Simulation summary

| Formula | Space group | System | Functional | Remark | Result |
|---|---|---|---|---|---|
| C12H12N2S2 | P-1, triclinic | at 3 GPa | HISS+SOC | - | calculated Eg (direct) 3.782 eV |
| FeCu12In3 | P4/mmm, tetragonal | - | DFT (PBEsol) | without LO-TO splitting | highest Γ-point phonon frequency 251 cm⁻¹ |